- GeSi3 (space group Cc): MS2 volume 19 Å³/atom
- As3PSi2Zn2 (space group C2): evGW0@r2SCAN calculated band gap 1.8 eV
- nickel germanide (NiGe) (space group Pmmn): WC calculated band gap 0.0 eV
- Pb3S4Sn (space group R-3m): r2SCAN density 6.900 g/cm³, mean distance to the nearest neighbour 2.958 Å, lattice constant a 4.196 Å, lattice constant c 41.12 Å, mean distance from the S site to its 6 nearest neighbours 2.968 Å
- L10 FeNi (space group P4/mmm), shear strain of +2.4% between the [001] and [100] directions: MACE-MPA-0 (machine-learned potential) (remark: without LO-TO splitting) highest zone-center phonon 253 cm-1
- LaMgZn2 (space group Amm2): MACE-MPA-0 (machine-learned potential) (remark: doubtful: it relaxed to a cell whose proportions differ from the given one's by over 8%) volume 23 Å³/atom
- CaMg2Ni2 (space group I4/mmm): LDA formation energy -0.1 eV/atom
- A15 AuV3, +1.6% biaxial strain parallel to (110): r2SCAN+SOC density of states within about 0.2 eV of the Fermi level 1.629 states/eV per atom, energy relative to the unstrained cell 6.818 meV/atom, mean in-plane stress, positive in tension 4.826 GPa